Calculated properties

(001)-oriented BaAg2GeS4 surface (I222), 11.9-Å-thick slab
functional: r²SCAN
E_surf: 0.36 J m⁻²

(001)-oriented intermetallic AlSn4 surface (Ccce), 9.9-Å-thick slab
functional: LDA
remark: doubtful: it includes the strain energy of another functional's geometry
E_surf: 0.58 J m⁻²